DFT results

first transition state in the aqueous cleavage of the Si-O bond of SiF-O at a corner of the cube Si8O12, whose other corners bear H (a cluster model of SiO2) by OH⁻, 3 further explicit waters, etchant at 1 mol/L, associative path; at this point: Si-O forms by ωB97M-V/SMD//B3LYP-D4 => Si-O Wiberg bond order (bond to the leaving group) 0.73, intrinsic atomic orbital charge on the central Si 1.99 e, intrinsic atomic orbital charge on the leaving O -1.00 e, Si-O Wiberg bond order (forming bond) 0.11
second transition state in the aqueous cleavage of the Si-O bond of Si(OH)3-OH by acid hydrolysis with H3O⁺, 4 further explicit waters, etchant at 1 mol/L, associative path; at this point: Si-O breaks and 2 H transfers by ωB97M-V/SMD//B3LYP-D4 => Si-O Wiberg bond order (bond to the leaving group) 0.35, intrinsic atomic orbital charge on the central Si 1.90 e, intrinsic atomic orbital charge on the leaving O -0.71 e
first intermediate in the aqueous cleavage of the Si-O bond of Si(OSiH3)2(CH3)-OSiH3 (a cluster model of a low-k organosilicate) by water (helped by F⁻), 3 further explicit waters, etchant at 1 mol/L, associative path; at this point: adduct by ωB97M-V/SMD//B3LYP-D4 => Si-O Wiberg bond order (bond to the leaving group) 0.69, intrinsic atomic orbital charge on the central Si 1.76 e, intrinsic atomic orbital charge on the leaving O -1.01 e
first intermediate along the water-hydrolysis pathway of the Si-O bond of Si(OH)<sub>2</sub>F-OSiH<sub>3</sub> (SiO<sub>2</sub> cluster) in aqueous solution, 2 further explicit waters, in pure water, associative path; at this point: adduct by ωB97M-V/SMD//B3LYP-D4 => Si-O Wiberg bond order (bond to the leaving group) 0.68, intrinsic atomic orbital charge on the central Si 1.93 e, intrinsic atomic orbital charge on the leaving O -1.03 e
third transition state for Si–O bond cleavage in Si(OSiH<sub>3</sub>)(OH)<sub>2</sub>-OSiH<sub>3</sub> (SiO<sub>2</sub> cluster model) by H<sub>3</sub>PO<sub>4</sub> in water, 2 further explicit waters, etchant at 1 mol/L, associative path; at this point: Si-O breaks by ωB97M-V/SMD//B3LYP-D4 => Si-O Wiberg bond order (bond to the leaving group) 0.18, intrinsic atomic orbital charge on the central Si 1.92 e, intrinsic atomic orbital charge on the leaving O -0.88 e
first intermediate in H<sub>3</sub>PO<sub>4</sub>-induced Si–O bond rupture in water for a Si(OSiH<sub>3</sub>)(OH)<sub>2</sub>–OSiH<sub>3</sub> cluster representing SiO<sub>2</sub>, 1 further explicit water, etchant at 1 mol/L, associative path; at this point: adduct by ωB97M-V/SMD//B3LYP-D4 => Si-O Wiberg bond order (bond to the leaving group) 0.68, intrinsic atomic orbital charge on the central Si 1.88 e, intrinsic atomic orbital charge on the leaving O -1.01 e
third transition state for Si–O bond cleavage in Si(OH)<sub>2</sub>F-OSi(OH)<sub>3</sub> (SiO<sub>2</sub> cluster model) by HF in water, 4 further explicit waters, etchant at 1 mol/L, associative path; at this point: Si-O breaks by ωB97M-V/SMD//B3LYP-D4 => Si-O Wiberg bond order (bond to the leaving group) 0.22, intrinsic atomic orbital charge on the central Si 2.01 e, intrinsic atomic orbital charge on the leaving O -0.88 e
the second transition state in the aqueous cleavage of the Si-O bond of Si(NH2)3-OSiH3 (a cluster model of silicon oxynitride) by H3PO4 with H3O⁺, 3 further explicit waters, etchant at 1 mol/L, its parts already together, associative path; at this point: 2 H transfers by ωB97M-V/SMD//B3LYP-D4 => Si-O Wiberg bond order (bond to the leaving group) 0.73, intrinsic atomic orbital charge on the central Si 1.82 e, intrinsic atomic orbital charge on the leaving O -1.01 e